First-principles data

* Y6ZnIn (I4/mmm): r²SCAN bulk modulus B 50 GPa
* GdRu2SiC (Cmcm): r²SCAN bulk modulus B 193 GPa
* Ba3Ag4Zn2 (C2/m): r²SCAN bulk modulus B 35 GPa
* Cs2HgPdCl6 (I4/mmm): r2SCAN+rVV10 bulk modulus B 22 GPa
* Cu4GaTe5 (R3m): r2SCAN+rVV10 bulk modulus B 61 GPa
* BaLa3Ru (Pmmm): r²SCAN bulk modulus B 21 GPa
* V4AlSnC2 (P-6m2): r²SCAN bulk modulus B 178 GPa
* CaAg2SiS4 (I222): r²SCAN bulk modulus B 48 GPa
* monoclinic CeTaO4 (P21/c): r2SCAN+U bulk modulus B 145 GPa
* CuZnSe2 (R3m): r²SCAN bulk modulus B 70 GPa
* Y2Te3 (R-3): r2SCAN+rVV10 bulk modulus B 35 GPa
* LaIrGeO (P4/nmm): r²SCAN bulk modulus B 101 GPa